We ran vdW-DF3-opt2 on BaTlSb (P6_3mc) and found that its electron effective mass is 0.26 m_e.

When TaV2Mn3 (P4/mmm) is calculated with r²SCAN+rVV10 (remark: doubtful: it includes the strain energy of another functional's geometry), the heat of formation is -0.15 eV/atom.

When Co5Ga6 (Immm) is calculated with MACE-MPA-0 (machine-learned potential), the heat of formation is -0.29 eV/atom.

When a Sc substitutional on Ti in Ag2CuTiS4 (I-42m) (on 1 of 4 sublattice sites) is calculated with r²SCAN, the electronic density of states near the Fermi level (within about 0.4 eV) is 0.622 states/eV per atom.

We ran HSE06+D3(BJ) on NbV3Te8 (R-3m) and found that its computed bandgap energy is 0.00 eV.

When a Sn substitutional on Ta (3-fold site) in Ba5Ta4O15 (P-3m1) (on 1 of 4 sublattice sites) is calculated with r²SCAN, the substitution energy E_sub is 7.55 eV.

We ran GGA-PBEsol on the (010) surface of ZrAuGa (Pnma) (8.0 Å film) and found that its E_vac − EF is 4.35 eV.

We ran HSE on the (100) facet of LaRu2GeN (Cmcm) (5.9 Å thick film) (remark: doubtful: it includes the strain energy of another functional's geometry) and found that its E_surf is 1.79 J/m2.

We ran r²SCAN+rVV10 on a Mn substitutional on Zr in La2Zr2O7 pyrochlore (on 1 of 8 sublattice sites) and found that its cell spin magnetic moment is 3 μ_B and its largest on-site spin moment is 2.735 μ_B.

We ran HSE on PbSe (P6_3/mmc) (remark: doubtful: it includes the strain energy of another functional's geometry) and found that its heat of formation is -0.56 eV/atom. Experiment gives PbSe (Fm-3m) a formation enthalpy of -102.9 kJ/mol (298 K).

When the (110) facet of Zr2InAl (Pmmm) (10.0 Å thick film) is calculated with PBEsol+SOC, the electronic density of states near the Fermi level (within about 0.2 eV) is 0.968 states/eV per atom.

When a neutral Ar interstitial in BaZnGa2Al (I-4m2) (25-atom cell, from the pure elements) is calculated with HSE (remark: doubtful: it includes the strain energy of another functional's geometry), the energy of formation is 5.20 eV.

When a Pt substitutional on Al (next to 6 Al and 8 Ru) in Ru2Al3 (I4/mmm) (16.7% Pt doping) is calculated with mBEEF, the electronic density of states near the Fermi level (within about 0.4 eV) is 0.389 states/eV per atom.

We ran HSEsol on a neutral Se vacancy (next to 2 Ir and 1 Ni) in IrNiSe4 (C2/m) (supercell of 36 atoms) and found that its electronic density of states near the Fermi level (within about 0.4 eV) is 0.286 states/eV per atom.

When a neutral Cd vacancy (site 7 of 8) in Cd8S6SeTe (R3m) (48-atom cell, chemical potentials of the pure elements) is calculated with GGA-PBEsol, the energy of formation is 3.60 eV.

When W3S7O2 (Cmmm) is calculated with PET-MAD-S 1.6 (machine-learned potential), the bulk modulus is 101 GPa.